Calculated properties

At the harmonic transition-state theory on r2SCAN+rVV10//rev-vdW-DF2 level, the reaction Ru(EtCp)2* → Ru(EtCp)* + (EtCp)* on Ru(10-15) precovered with 1.2 (EtCp) per nm² (1.69 nm² cell) (remark: the same calculation in rev-vdW-DF2 missed its lab check on clean surfaces' barriers; may be too fast, as any rise to the separated fragments isn't counted) shows a log10 of the reactive sticking probability at 300 °C, assuming no blocking by the layer of 0.0.

According to PBEsol ΔSCF on r2SCAN+rVV10 geometries, a C atom (bonded to 3 H and C; one of 6 alike) of gaseous tris(acetylacetonato)aluminium (Al(acac)3) (isolated molecule) (remark: its lab check passed, but lacked some of these elements) has a C 1s CEBE (vs. vacuum, calibrated to one measured line) of 290.45 eV and a C 1s core-level shift with respect to C bound to 4 H atoms in gaseous CH4 of -0.39 eV.

According to CCSD(T)//ωB97X-D3(BJ), the gas-phase dissociative electron attachment e⁻ + SbEt2 → SbEt⁻ + C2H5 (remark: not checked against measurements) has a thermochemical reaction threshold ΔE(0 K) of 1.03 eV.

At the HSE06 + Boltzmann transport with a constant relaxation time level, Nb7Ru6B8 in P6/m (r2SCAN structure) (remark: the same calculation in r2SCAN missed its lab check on Hall coefficients for a constant mean free path; a component's sign depends on the scattering that is assumed; so anisotropic that a polycrystal's value can lie far from the mean) shows a weak-field ordinary Hall coefficient at 295 K with the magnetic field along the a axis of -1.25 ×10⁻¹⁰ m³/C, an ordinary weak-field Hall coefficient at 295 K with the field along the c axis (negative for electron-like carriers) of -40.0 ×10⁻¹⁰ m³/C and an ordinary Hall coefficient R_0 in the weak-field limit at 295 K, averaged over directions (negative for electron-like carriers) of -14.2 ×10⁻¹⁰ m³/C.